Calculated properties

cubic ordered Mg0.75Cd0.25Te in P-43m, #215, Cu_{i} center, atomically ordered alloy, growth limit most favourable to defect formation, copper chemical potential of 0 eV measured from the element / r2SCAN+rVV10 with HSE06 band edges (remark: a lower state may be missing; the defect may not keep this charge in a larger cell; not checked against measurements) / defect formation energy at the valence band maximum (q = +2) 0.23 eV
amorphous In-Zn-O with In:Zn = 5:1, In atom (bonded to 6 O; to 5 O without the defect; 3.52 Å from the defect) at interstitial H (charge -1; as a hydroxyl; nearest metals Zn at 2.3 Å, Zn at 2.6 Å, In at 2.7 Å, In at 2.7 Å and In at 3.0 Å) / r2SCAN meta-GGA (remark: such values missed their lab check, which had only other elements; a learned potential made the glass; it may ionize in a larger cell; metals trap two of the electrons, and in HSE06 such forms are almost never as stable as charge +1; includes a lasting rearrangement of the glass) / ¹¹⁵In quadrupolar coupling constant C_Q -223 MHz / asymmetry parameter η of the electric field gradient tensor 0.60
ScAl in Pm-3m, La migration by the vacancy mechanism, on Sc's site, paired with a vacancy of Sc / optB86b-vdW on r2SCAN geometries (remark: not checked against measurements; may not be converged with the cell's size) / vacancy–solute binding energy, positive for attraction 0.23 eV
wurtzite ZnO with Ce replacing Zn at the 180° domain wall on (21-30), array of kinks spaced 2.5 cells apart on an IDB*, wall moves as the kinks move, defect of charge +2, wall area 89 Å²/defect / HSE06 on r2SCAN+rVV10 geometries (remark: not checked against measurements; uncorrected for its images' field, which can attract the wall) / barrier to the wall stepping through the defect in the more favorable direction 0.056 eV / activation energy for the domain wall to step through the defect (harder direction) 0.060 eV / Ea for domain-wall motion past the defect (overall, easy direction) 0.726 eV / maximum cumulative energy rise as the domain wall passes the defect, harder direction 0.755 eV
diamond cubic Si in Fd-3m, #227, Cu_{i}–Zn_{Si}, net magnetization 2 μB (q = +1), 1 μB (q = 0) / HISS (remark: the spin is unsure; this method missed its lab check) / charge-state transition level (+/0) referenced to the VBM 0.16 eV / donor ionization energy (+/0) 1.26 eV
amorphous SiOCN network in which 11% of the atoms are hydrogen (simulation cell Si40O40N18C10H14), reaction Si-C + H2S → Si-SH + H-C of one molecule with one Si-C bond, at one 2.03 Å bond picked for a low transition state, with the attacked Si bonded to 1 O, 1 N and 2 C, and the leaving C to 4 Si at angles of 99°, 115° and 116° to the bond, at the transition state / r2SCAN+rVV10 (remark: the glass is a bond-switching model; the highest of 2 saddles) / imaginary frequency ωi of the unstable mode in an otherwise rigid glass 370 cm^-1 / d(Si–C) between the attacked and leaving atoms 2.38 Å / Si–S_mol distance at the attacked Si 3.31 Å / d(S_molecule–H_transferred) 2.04 Å / distance between the leaving-group carbon and the transferring hydrogen 1.28 Å
ordered Hf0.5Zr0.5O2 in Pc, #7, Ag_{Hf} center, net magnetization 0 μB (q = -1), 1 μB (q = -2) / DD-r2SCAN (remark: the host also self-traps holes; such values missed their lab check) / vertical emission energy for radiative hole capture at charge state -2 1.00 eV / vertical valence-band-to-defect transition energy, initial charge -1 3.19 eV
the sublimation Al3(C6H18PSi2)3H6(s) → Al3(C6H18PSi2)3H6(g) (C6H18PSi2 has SMILES C[Si](C)(C)[P-][Si](C)(C)C), molecular crystal, space group P63 / rev-vdW-DF2 (remark: this method missed its lab check on differences between like compounds; this functional's sublimation energies depend on the pseudopotentials) / electronic energy change on sublimation (no vibrational terms) 169.4 kJ/mol / Δ_subH at 298 K 165.5 kJ/mol / crystal dissociation energy into unrelaxed monomers 180.4 kJ/mol / conformational energy change from the in-crystal to the relaxed gas-phase geometry -11.0 kJ/mol
Q³ α-cristobalite SiO2(101) surface (4.9 SiOH nm⁻²), band of the O-H stretch of weakly hydrogen-bonded OH bonded to Si (one mode per cell) at the reacting site before the step O-SiH3* + H2O → O-SiH2(OH)* + H2 (earlier: SiH3(NiPr2) binds at O-H and loses NiPr2 as HNiPr2), cell area 1.6 nm² / r2SCAN+rVV10 (remark: such values missed their lab check in r2SCAN+rVV10; rough for a hydrogen-bonded group) / ν_anh (Morse estimate) 3569 cm^-1
α-AlF3(01-12), 5c site, reaction Al* + 3 F* + 3 CF3COOH(g) → Al vacancy + Al(CF3COO)3(g) + 3 HF(g) at a top Al atom (originally bonded to 5 F), 1.92 nm² surface cell / HSE06-D3(BJ)//r2SCAN+rVV10 (remark: r2SCAN+rVV10 missed its lab check on which materials etch) / overall ΔE per removed atom 5.19 eV
wurtzite AlN in P63mc, Os on Al's site, charge -2, spin 3/2, about C3v symmetry, nucleus: Os with 4 N at 2.10 to 2.21 Å, part of the defect and with the most spin / r2SCAN on HSE06 geometries / net spin within the atom's Voronoi cell 1.922 electrons
bulk BP (F-43m) in which Se substitutes for 3.12% of the P (N_Se = 1.3×10²¹ cm⁻³), periodic dopants in charge state q = 0, undoped lattice parameters from r2SCAN, w/o SOC / LAK on r2SCAN geometries (remark: not checked against measurements) / root-mean-square matrix element for electron scattering by dopants, multiplied by the cell volume, at wavevector transfer 0.69 Å⁻¹ and 0.04 eV from the band edge 3 eV Å³